{"compound": "K2ZrTiO6", "space_group": "Cm, monoclinic", "method": "DFT-HSE06", "calculated smallest direct gap [eV]": 4.078}
{"compound": "V3Al2", "space_group": "P4/mbm", "system": "at 10 GPa", "method": "DFT-r2SCAN", "reflectance at 589 nm [%]": 51.53, "refractive index at 589 nm": 3.660, "extinction coefficient at 589 nm": 2.913, "refractive index at 193 nm": 2.149, "extinction coefficient at 193 nm": 1.621}
{"compound": "AlB4N5", "space_group": "I-4, tetragonal", "method": "DFT-r2SCAN", "bulk modulus [GPa]": 338}
{"compound": "ordered Mg0.5Zn0.5Se", "space_group": "P-6m2, hexagonal", "method": "DFT-PBEsol", "bulk modulus [GPa]": 57}
{"compound": "FePt3Zn2", "space_group": "P4/mmm", "method": "HSE12s", "calculated band gap [eV]": 0.00}
{"compound": "Cd2Pb3Sn3S8", "space_group": "Pmm2, orthorhombic", "system": "+0.5% [100] uniaxial strain", "method": "DFT-PBEsol", "volume [Å³ per atom]": 23.4}
{"compound": "cesium trichlorovanadate(II)", "space_group": "P63/mmc, hexagonal", "method": "N12", "remark": "doubtful: the run may have ended in a false, metastable or unconverged electronic or spin state", "largest spin moment on one atom [μB]": 1.948, "experimental value": "ordered moment = 1.9 μB (CsNiCl3 type, single crystal, for V, extrapolated to 0 K)"}
{"compound": "ScIrCoGe", "space_group": "F-43m", "system": "at 20 GPa", "method": "SCAN", "density of states within about 0.2 eV of the Fermi level [states/eV per atom]": 0.254, "mean Fermi velocity [10⁵ m/s]": 5.493, "spin polarisation near the Fermi level [%]": 88.77, "largest spin moment on one atom [μB]": 1.256}